First-principles data

| Compound | Symmetry | Case | Functional | Remark | Result |
|---|---|---|---|---|---|
| a-HfO2 slab with 6.7 surface OH per nm² | - | reaction O-[C8H11O2Si]* + Hf(NMe2)4 → O-Hf(NMe2)3* + [C8H11O2Si]NMe2* (Hf(NMe2)4 = tetrakis(dimethylamido)hafnium) at a full inhibitor layer of trimethoxy(phenyl)silane (bound by SiPh(OMe)3 + H* → SiC8H11O2* + CH4O; 2.5 per nm²), less one molecule per cell,, surface cell area 1.19 nm², p = 10 Pa | transition-state theory on rev-vdW-DF2//r2SCAN+rVV10 | not checked against measurements; an unconfirmed saddle; one patch of a glass that a learned potential made; the reference layer relaxed to a lower form; with estimated vibrations | log10 k_fwd (k_fwd in s⁻¹, adsorbed reactant) at 250 °C -3.8 |
| NO on β-Si3N4(0001) with surface coverages of 6.0 NH2/nm² and 6.0 NH/nm² | - | intact molecule, surface coverage 0.67 nm^-2 | ωB97M-V//r2SCAN+rVV10 | not checked against measurements | adsorption energy (negative if bound) -0.10 eV |
| substitutional Mo on Al sites at the Σ3 (112)[1-10] STGB in CsCl-structured RuAl | - | 4.59 at/nm² of solute | r2SCAN + Landauer transport | this method missed its lab check on pure metals' clean boundaries; may not be converged | RA_doped − RA_clean 0.588 fΩ m²; resistance-area product 1.24 fΩ m²; average reflection probability R 63.0 %; Landauer conductance divided by cross-sectional area 0.5063 ×10¹⁵ S/m² |
| a 3-atom Mo cluster on Pt(111) | - | lowest flat-lying form | r2SCAN+rVV10 | the program warned about an electronic state | r_min(Mo-Mo) within the cluster 2.39 Å; shortest adsorbate–Pt(surface) distance 2.56 Å; total Bader charge of the cluster 1.84 e; net spin magnetization of the cluster by Hirshfeld partitioning 0.0 μ_B; cluster–support adhesion energy, E_adh (gas-phase cluster fixed in the adsorbed geometry as reference, positive for binding) 11.35 eV |
| intermediate in the aqueous cleavage of the Si-O bond of Si(OH)3-OSi(OH)3 (a cluster model of SiO2) by water | - | 3 further explicit waters, in pure water, associative path; at this point: adduct | B3LYP-D4/C-PCM | - | Si–O distance to the leaving group 1.685 Å |
| gas-phase dissociative electron attachment e⁻ + SiMe3(vinyl) → SiMe2(vinyl)⁻ + CH3 | - | - | ωB97M-V//ωB97X-D3(BJ) | not checked against measurements | reaction threshold energy from thermochemistry at 0 K 2.89 eV |
| Si DB backed by three Si atoms near the Si(001)/Al2O3 interface | - | 0.9 Å into the Si from interface 1, the upper (001) face of Si against Al2O3, total charge 0, reaction: Si-H + H2O → Si-OH + H2 | HISS | one path at one site in one model; a route with other bond changes is lower; an end point may not be fully relaxed; more than one step, with one saddle converged; not checked against measurements | relative energy of the transition structure (zero: neutral passivated defect alone + gaseous H2O) 1.00 eV |
| gaseous AlBr3(C2H4) | - | name: tribromo(ethylene)aluminium | ωB97X-D3(BJ) | - | central atom–ligand distance d(Al–Br) 2.252 Å; central atom–ligand distance d(Al–C) 2.541 Å; narrowest Br–Al–Br angle 116 °; maximum Br–Al–Br valence angle 117 °; smallest Br-Al-C2H4 angle 97 degrees; largest Br-Al-C2H4 angle 102 degrees |
| 4H-SiC | P63mc | Fe on Si's site, 4H polytype, charge +2, spin 1, on the hexagonal site of Si, about C3v symmetry, nucleus: Si with 4 C at 1.87 to 1.93 Å, 3.11 Å from the atom with the most spin, mean of 3 alike | r2SCAN on HSE06 geometries | may be spin-contaminated | local spin population from Voronoi analysis 0.013 electrons |
| elementary step CH2* → CH* + H* on CH-precovered Ir(111) (7.8 CH/nm²) | - | supercell area of 1.03 nm² | rev-vdW-DF2 | this method missed its lab check on clean surfaces' barriers; the clean surface's value is doubtful | ETS(covered) − ETS(clean), both relative to the gas phase 0.51 eV |
| amorphous phase of In-Ga-Zn-O with 2:1:2 cation stoichiometry | - | O atom (bonded to 2 In, 1 Ga and 1 Zn at 1.93 to 2.28 Å), non-defective cell, melt-quench realization 2 | r2SCAN | such values missed their lab check; a learned potential made the glass; the sign means little, as η is near 1 | ¹⁷O NMR quadrupolar coupling parameter C_Q -2.28 MHz; EFG asymmetry parameter η 0.90 |
| VOF3(s) | - | layered, space group P21/c, Z = 4 per primitive cell | PBE0-D4//rev-vdW-DF2 | the same calculation in rev-vdW-DF2 missed its lab check on differences between like compounds; melting and decomposition are ignored; the volume may be wrong, to judge by measurements | log10 of the -150 °C saturation vapor pressure in Pa -3.7; log10 of the -100 °C saturation vapor pressure in Pa 1.8; log10 of the -50 °C saturation vapor pressure in Pa 4.7; log10 of the 25 °C saturation vapor pressure in Pa 7.3; equilibrium sublimation temperature at p = 1 Torr 178 K |
| gaseous TiF3 | - | 10 Pa in 100 Pa of N2 | unimolecular rate theory on CCSD(T)//PBE0-D3(BJ) | the same calculation in ωB97M-V missed its lab check on main-group rates | lg(k_upper / s⁻¹) at 100 °C, one-step unimolecular decomposition, sum over channels -72.3; lg(k_upper / s⁻¹) at 200 °C, one-step unimolecular decomposition, sum over channels -54.1; lg(k_upper / s⁻¹) at 300 °C, one-step unimolecular decomposition, sum over channels -42.4; lg(k_upper / s⁻¹) at 400 °C, one-step unimolecular decomposition, sum over channels -34.2 |
| Ti at the Σ9 (221)[1-10] symmetric tilt grain boundary in fcc Cu | - | solute in place of Cu, solute density per area 2.61 nm⁻² | r2SCAN | - | shortest Ti–Cu interatomic distance 2.40 Å; titanium solute charge by Bader partitioning 1.42 e; increase in normal expansion over the pure, solute-free grain boundary 0.08 Å |
| W (110), bare | - | reaction Mo(NtBu)2(NMe2)2 → Mo(NtBu)2(NMe2)* + NMe2* (Mo(NtBu)2(NMe2)2 = bis(tert-butylimido)bis(dimethylamido)molybdenum) at a full inhibitor layer of butanethiol (bound by BuSH → C4H9* + S* + ½ H2; 2.7 per nm²), less one molecule per cell,, surface cell area 1.48 nm² | r2SCAN+rVV10 | not checked against measurements | ΔE‡ relative to the separated reactants -0.56 eV; activation energy from the adsorbed state 0.52 eV; transition-state destabilization by the inhibitor (positive if raised), inhibited minus uninhibited surface at their respective best sites 4.88 eV; E(adsorbed products) − E(separated reactants) -0.69 eV |
| amorphous oxide of In and Ga in the atomic ratio 3:1 | - | In atom (neighbours O at 2.10, 2.15, 2.15 and 2.21 Å; nearest metal In at 2.90 Å; 4.79 Å from the defect) with the most spin in its sphere at an O vacancy holding one H (charge 0; as H on metal; the missing O was bonded to 2 In and 2 Ga; nearest metals Ga at 2.0 Å, In at 2.3 Å, Ga at 2.4 Å, In at 2.4 Å and Ga at 3.4 Å) | r2SCAN | not checked against measurements; a learned potential made the glass; it may ionize in a larger cell; this method's Ga and In couplings were 30 to 70% too small in two measured radicals; the isotropic part lacks core polarization; this form is never the stable one in HSE06 | isotropic ¹¹⁵In HFCC 3766 MHz; weakest principal hyperfine coupling to the indium-115 nucleus 3672 MHz; middle eigenvalue of the In-115 hyperfine matrix (ordered by magnitude) 3674 MHz; principal ¹¹⁵In hyperfine coupling constant of greatest magnitude 3954 MHz |
| decomposition of surface-bound AlH3Cl to surface-bound AlH2Cl and hydrogen adatom on Mo(110) | - | - | optB88-vdW//rev-vdW-DF2 | this method puts whole depositions too far uphill; a bond is so stretched that an adsorbate may be little more than its pieces | reaction energy E_rxn, non-interacting separate adsorbates -0.53 eV |
| gas-phase reaction Ru(cod)(CO)3 → Ru(cod)(CO)2 + CO | - | cod: 1,5-cyclooctadiene | ωB97M-V//PBE0-D3(BJ) | this method missed its lab check | bond-breaking enthalpy at 298 K 134.8 kJ/mol; ΔGr at 298 K and 1 bar 90 kJ/mol; ΔGr at 500 K and 1 bar 58 kJ/mol; ΔGr at 700 K and 1 bar 27 kJ/mol |
| amorphous form of In2O3 | - | In atom (bonded to 6 O; to 5 O without the defect; 3.14 Å from the defect) at interstitial H (charge -1; as a hydroxyl; nearest metals In at 2.7 Å, In at 2.8 Å, In at 2.9 Å, In at 3.0 Å and In at 3.1 Å) | r2SCAN | not checked against measurements; a learned potential made the glass; it may ionize in a larger cell; metals trap two of the electrons, and in HSE06 such forms are almost never as stable as charge +1; without the cell's charged background, about 0.2 eV higher per unit of positive charge; with the core hole its sign may differ | initial-state In 1s core-level shift (CLS) from the mean In binding energy in the defect-free film 0.34 eV; In 1s BE shift (initial state only, same atom, defective minus pristine) 0.09 eV |
| gaseous tetrachlorooxotungsten (WOCl4) | - | Cl atom (bonded to W; one of 4 alike), isolated molecule | r2SCAN ΔSCF on r2SCAN+rVV10 geometries | its lab check passed, but lacked some of these elements | Cl 2p3/2 XPS binding energy on the vacuum scale with single-line experimental calibration 206.01 eV; Cl 2p3/2 core-level shift (CLS) from the line of Cl bound to H in gas-phase HCl -1.38 eV; Cl 2p3/2 initial-state shift vs. H-bound Cl in HCl(g) 0.41 eV; screening contribution to the Cl 2p3/2 binding energy shift with respect to Cl bound to H in gaseous HCl -1.79 eV |
| Rh5B4 | P63/mmc | r2SCAN structure | HSE06 + Boltzmann transport with a constant mean free path | the same calculation in r2SCAN missed its lab check; a component's sign depends on the scattering that is assumed | 295 K ordinary Hall coeff. (low field, B along a, − for electrons, + for holes) 3.33 ×10⁻¹⁰ m³/C; low-field ordinary RH (295 K, H ∥ c) 1.03 ×10⁻¹⁰ m³/C; ordinary ⟨RH⟩ (295 K, B → 0, orientation average) 2.56 ×10⁻¹⁰ m³/C |
| the reaction CH2C(C)O* → CH2CO* + C* on Ru(10-15) | - | - | harmonic transition-state theory on r2SCAN+rVV10//rev-vdW-DF2 | the same calculation in rev-vdW-DF2 missed its lab check on barriers | log10 of the forward rate coefficient in s⁻¹ at 200 °C -1.9; log10 of the forward rate coefficient in s⁻¹ at 300 °C 0.9; log10 of the forward rate coefficient in s⁻¹ at 400 °C 2.8; log10 of the backward rate constant in site⁻¹ s⁻¹ at 300 °C and unit coverages 4.4 |
| amorphous phase of In-Ga-Zn-O with 1:3:6 cation stoichiometry | - | Ga atom (with a share of the trapped electrons; neighbours O at 1.82, 1.85 and 2.00 Å; nearest metal Ga at 2.53 Å; 1.67 Å from the defect) at an O vacancy (charge 0; the missing O was bonded to 1 In, 2 Ga and 1 Zn; nearest metals Ga at 1.6 Å, Ga at 1.7 Å, Zn at 1.8 Å, In at 2.8 Å and Ga at 3.2 Å) | r2SCAN | a learned potential made the glass | s-electron gain inside the atomic sphere vs. the same atom with no defect 0.05 |
| bilayer of α-In2Se3-type In2S3 (fourfold side down) in AbBcA CbBaC stacking | - | registry given bottom first, anions in caps | rev-vdW-DF2 | not checked against measurements; rough, as the gap is nearly or fully closed; a layer's own planes slip at some shifts, so it may keep its form only by symmetry | valence band edge Ev relative to the vacuum above the top surface -7.190 eV; energy of the conduction band bottom with the top-side vacuum level set to zero -7.186 eV |